First-principles data

r2SCAN+U+rVV10 gives MnF$_2$·2H$_2$O (C2/m, #12) a m$_h$* along b of 9.7 mₑ and a hole effective mass along c of 12 mₑ.
r2SCAN+U predicts that F$_6$MgMnSn (P312, #149) has an effective mass of holes in the a–b plane of 2.3 mₑ and a hole effective mass along c of 1.7 mₑ.
r2SCAN+rVV10 gives Li3ScPu2Te6 (C2/m) a m$_h$* along b of 0.29 mₑ, a valence-band hole effective mass at an angle of 12° to a of 0.82 mₑ and a valence-band hole effective mass at an angle of 12° to the reciprocal axis c* of 5.7 mₑ.
r²SCAN gives CaNb2O(P4O13)(P2O7) (C2/m) a m$_h$* along b of 1.6 mₑ and a hole mass 6° off the bc-plane normal of 29 mₑ.
r2SCAN+rVV10 gives demicheleite-(I) (BiIS) a hole effective mass along c of 0.89 mₑ, a m$_h$* along b of 1.4 mₑ and a hole effective mass along a of 1.8 mₑ.
r2SCAN+U predicts that CoFeO$_8$P$_2$ (P1, #1) has a [01$\bar{1}$] hole mass of 2.8 mₑ, a hole mass 20° off the bc-plane normal of 3.2 mₑ and a [111] hole mass of 10 mₑ.
r2SCAN+rVV10 gives C$_{16}$H$_{19}$BrO$_3$S (P$\bar{1}$, #2) a m$_h$* along b of 1.2 mₑ and a hole effective mass along a of 32 mₑ.
r2SCAN+U gives 6H-F$_3$NiRb an effective mass of holes in the a–b plane of 50 mₑ and a hole effective mass along c of 18 mₑ.
r²SCAN predicts that AsBO$_3$Sr$_3$ (P6$_3$/mmc, #194) has an effective mass of holes in the a–b plane of 11 mₑ and a hole effective mass along c of 0.40 mₑ.
r²SCAN predicts that Li$_2$O$_8$PdS$_2$ (P$\bar{1}$, #2) has a hole mass 5° off [110] of 5.7 mₑ and a hole mass 13° off [1$\bar{1}$0] of 20 mₑ.
r2SCAN+rVV10 gives Cs3Al2P3 (P21/m) a m$_h$* along b of 0.98 mₑ, a hole mass 3° off the c-axis of 1.2 mₑ and a hole mass 3° off the bc-plane normal of 13 mₑ.
r2SCAN+rVV10 predicts that AuCs$_2$HI$_6$ (I4/mmm, #139) has an effective mass of holes in the a–b plane of 1.3 mₑ and a hole effective mass along c of 1.2 mₑ.
r2SCAN+U gives CoHO$_5$P (P$\bar{1}$, #2) a hole mass 19° off the (010) normal of 3.1 mₑ, a hole mass 28° off [1$\bar{1}$1] of 4.1 mₑ and a hole mass 17° off [10$\bar{1}$] of 23 mₑ.
r2SCAN+rVV10 gives Br$_6$ClNb$_3$Se (P3m1, #156) an effective mass of holes in the a–b plane of 7.7 mₑ and a hole effective mass along c of 7.5 mₑ.
r2SCAN+U gives FeO$_6$PuSr$_2$ (P2$_1$/c, #14) a valence-band hole effective mass at an angle of 9° to the reciprocal axis c* of 2.0 mₑ, a m$_h$* along b of 3.4 mₑ and a valence-band hole effective mass at an angle of 9° to a of 6.6 mₑ.
r2SCAN+rVV10 gives SiSe2 (P21/c) a hole effective mass along a of 1.3 mₑ, a m$_h$* along b of 1.7 mₑ and a hole effective mass along c of 20 mₑ.
r²SCAN predicts that BaK$_2$Mo$_2$O$_8$ (R$\bar{3}$m, #166) has an effective mass of holes in the a–b plane of 4.2 mₑ and a hole effective mass along c of 35 mₑ.
r2SCAN+rVV10 predicts that Ag$_2$CdSSe$_3$Si (Cm, #8) has a valence-band hole effective mass at an angle of 5° to a of 0.47 mₑ, a m$_h$* along b of 0.87 mₑ and a valence-band hole effective mass at an angle of 5° to the reciprocal axis c* of 8.1 mₑ.
r²SCAN predicts that Mg4PuN5 (I4/m) has an effective mass of holes in the a–b plane of 1.9 mₑ and a hole effective mass along c of 4.3 mₑ.
r²SCAN gives B$_2$H$_8$Mg (F222, #22) a hole effective mass along a of 4.9 mₑ, a m$_h$* along b of 6.6 mₑ and a hole effective mass along c of 9.4 mₑ.
r²SCAN predicts that C$_2$Ca-III has a hole mass 6° off the c-axis of 2.5 mₑ, a hole mass 6° off the bc-plane normal of 3.8 mₑ and a m$_h$* along b of 8.7 mₑ.
r2SCAN+rVV10 predicts that C$_{15}$H$_{20}$Cl$_2$SiZr (P$\bar{1}$, #2) has a [1$\bar{1}$0] hole mass of 10 mₑ.
r2SCAN+rVV10 predicts that C$_{15}$H$_9$NO$_4$ (P$\bar{1}$, #2) has a m$_h$* (9° from b) of 4.5 mₑ and a hole mass 6° off [111] of 5.9 mₑ.
r²SCAN predicts that CaCuFSe (P4/nmm, #129) has an effective mass of holes in the a–b plane of 0.71 mₑ.
r²SCAN gives O$_9$Re$_2$Sm$_3$ (P$\bar{1}$, #2) a hole mass 17° off [1$\bar{1}$0] of 2.4 mₑ and a hole mass 5° off [110] of 4.2 mₑ.
r2SCAN+rVV10 predicts that C10H7N3 (P-1) has a valence-band hole effective mass at an angle of 3° to a of 0.81 mₑ, a hole mass 15° off [1$\bar{1}$$\bar{1}$] of 25 mₑ and a hole mass 6° off [01$\bar{1}$] of 39 mₑ.
r²SCAN predicts that AgCs$_3$O$_8$Se$_2$ (P$\bar{3}$m1, #164) has an effective mass of holes in the a–b plane of 4.7 mₑ and a hole effective mass along c of 11 mₑ.
r²SCAN predicts that Ruddlesden-Popper Ba$_2$O$_4$Zr (I4/mmm, #139) has an effective mass of holes in the a–b plane of 3.9 mₑ and a hole effective mass along c of 0.99 mₑ.
r2SCAN+rVV10 predicts that Cs$_2$PbTe$_4$Zn$_2$ (C2/m, #12) has a m$_h$* along b of 0.41 mₑ, a hole mass 2° off the c-axis of 1.0 mₑ and a hole mass 2° off the bc-plane normal of 12 mₑ.
r²SCAN gives Mg$_2$O$_6$TeZn (R3, #146) an effective mass of holes in the a–b plane of 4.0 mₑ and a hole effective mass along c of 2.2 mₑ.
r²SCAN predicts that LiNpO$_3$Rb (Cmcm, #63) has a hole effective mass along c of 8.4 mₑ and a hole effective mass along a of 9.8 mₑ.
r2SCAN+rVV10 predicts that HgNaPS$_4$ (I$\bar{4}$, #82) has an effective mass of holes in the a–b plane of 1.9 mₑ and a hole effective mass along c of 4.8 mₑ.